marcasite-type FeSe2, valence-band holes by HSE06+SOC -> thermopower at 300 K for a doping level of 1e+18 cm⁻³ 465 μV K⁻¹, thermopower at 300 K for a doping level of 1e+19 cm⁻³ 271 μV K⁻¹, thermopower at 300 K for a doping level of 1e+20 cm⁻³ 106 μV K⁻¹, thermopower at 300 K for a doping level of 1e+21 cm⁻³ 29 μV K⁻¹
Cs2HgTiS4 in Fddd by r2SCAN+rVV10 -> size of the Hg NMR quadrupolar coupling C_Q 155 MHz, highest-frequency Hg NQR line 77.3 MHz
ScNiRu2C in P4/mmm by r2SCAN+SOC -> orbital moment of Ru for a-axis magnetisation 0.018 μ_B, orbital moment of C for a-axis magnetisation -0.001 μ_B
Bi2Sn2Te5 in P-3m1 by HSE06+SOC -> undoped Seebeck coefficient at 300 K in the density-of-states scattering model -8 μV K⁻¹